{"compound": "ordered Sn0.6Si0.2Ge0.2", "space_group": "Imm2, No. 44", "method": "GGA-PBEsol", "formation energy from the elements [eV atom⁻¹]": 0.08}